- FeMn<sub>3</sub>Sc<sub>2</sub> in P6<sub>3</sub>/mmc: SevenNet-l3i5 (machine-learned potential) (remark: without LO-TO splitting) top zone-centre optical mode 304 cm-1
- CoIn3Ni4 in P4/mmm: DFT-r2SCAN density of electronic states g(E) within roughly 0.2 eV on either side of the Fermi level 0.624 states/eV per atom, electron spin polarization in an energy window around E<sub>F</sub> -37.70 %, highest spin magnetic moment among all atomic sites 2.083 μ_B
- As<sub>2</sub>CdRb<sub>2</sub>Sr in P-4m2: DFT-HSE06 calculated lowest direct band-gap energy E<sub>dir</sub> 1.141 eV
- CoTi<sub>8</sub> in I4/mmm, at p = 12 GPa: DFT-PBEsol density of electronic states g(E) within roughly 0.2 eV on either side of the Fermi level 1.484 states/eV per atom
- BiCuSb in I4mm: HSE06+D3(BJ) (remark: doubtful: it includes the strain energy of another functional's geometry) E<sub>f</sub> 0.20 eV per atom
- Al<sub>6</sub>AsIn<sub>2</sub>PSb<sub>6</sub> in Cm, (001)-plane biaxial strain: -4.5%: PET-OMat-S (machine-learned potential) elastic strain energy 41.76 meV per atom, average in-plane normal stress (+ tensile, − compressive) -5.125 GPa
- LuCuO2 in R-3m, -1.6% uniaxial strain along [1-100]: DFT-r2SCAN elastic strain energy 2.172 meV per atom, tension-positive uniaxial stress -2.562 GPa
- Hf<sub>3</sub>P<sub>4</sub>Ta in P3m1: DFT-PBEsol density of electronic states g(E) within roughly 0.2 eV on either side of the Fermi level 0.320 states/eV per atom
- LiNiY in Pmma: DFT-HSE06 calculated bandgap 0.00 eV
- Fe<sub>2</sub>NiW in P4/mmm: PET-OMat-S (machine-learned potential) mean atomic volume 11.7 Å³ per atom
- C18Br6 in Fdd2, at 3 GPa: SevenNet-l3i5+D3(BJ) (machine-learned potential) minimum optical phonon frequency ω<sub>min</sub> at the Γ point (imaginary modes negative) 18.26 cm-1
- Ag2ZnSnS4 in I-42m, at 3 GPa: DFT-r2SCAN calculated bandgap 0.74 eV
- Ga7AlAs2Sb6 in Pm, +1.6% biaxial strain in the (001) plane: DFT (LDA) elastic strain energy 3.568 meV per atom, average in-plane normal stress (+ tensile, − compressive) 1.357 GPa
- NiSbY in F-43m, (001)-plane biaxial strain: -0.8%: DFT-PBEsol (remark: doubtful) average in-plane normal stress (+ tensile, − compressive) -2.011 GPa
- TaTiW4 in C2/m: DFT-r2SCAN smallest first-neighbour distance of titanium 2.790 angstrom, longest Ti bond length in the first coordination shell 2.796 angstrom
- Sr2AlTaO6 in P4/mmm, started as P4/mmm (form 2): DFT-r2SCAN calculated bandgap 1.42 eV
- Mg<sub>4</sub>O<sub>8</sub>SiSn in P3m1, [1-100] axis strained uniaxially by -1%: DFT-r2SCAN hole effective mass (harmonic mean over directions) 3.713 m0, elastic strain energy 0.397 meV per atom, tension-positive uniaxial stress -1.054 GPa
- CoNi<sub>2</sub>PtSi<sub>5</sub> in Imm2, (001)-plane biaxial strain: +1.5%: DFT-PBEsol density of electronic states g(E) within roughly 0.2 eV on either side of the Fermi level 0.397 states/eV per atom, elastic strain energy 3.127 meV per atom, average in-plane normal stress (+ tensile, − compressive) 2.568 GPa
- As<sub>2</sub>W in C2/m: DFT-HSE06 mean atomic volume 16.1 Å³ per atom
- InRhRuTi in F-43m: DFT-PBEsol bulk modulus B 210 GPa
- GaNiPtRh in F-43m, (110)-plane biaxial strain: +1.5%: DFT-HSE06 calculated bandgap 0.00 eV
- Pu2O2Te in P-3m1: DFT-HSE06 highest spin magnetic moment among all atomic sites 4.310 μ_B
- Ge<sub>4</sub>Ir<sub>5</sub>RuTa<sub>2</sub> in I4/mmm: MACE-MPA-0 (machine-learned potential) isotropic shear modulus μ (Hill approximation) 70.75 GPa, Young's modulus (Voigt–Reuss–Hill average) 195.3 GPa, elastic stiffness coefficient c<sub>11</sub> 343.7 GPa, elastic stiffness coefficient c<sub>12</sub> 214.3 GPa, elastic stiffness coefficient c<sub>13</sub> 228.7 GPa, elastic stiffness coefficient c<sub>33</sub> 437.6 GPa
- BiSbTe<sub>3</sub>, ultrathin sheet, ε = +4% along the shortest lattice translation, zero transverse strain: DFT-PBEsol CBM depth below vacuum 4.71 eV